DFT results

HfO2 (hafnia) in Pca21, #29, N substituting for O (N_O), O site type: 3 × Hf at mean 2.10 Å, spin polarization 1 μB at q = +2 and 0 μB at q = +1, metastable minimum used for q = +1
functional: HISS + one-dimensional multiphonon theory with HSE06 coupling
remark: such values missed their lab check badly, and real capture can be far faster
hole trapping cross-section at 300 K, direct multiphonon mechanism, trap charge +1 before capture: 3.1e-21 cm²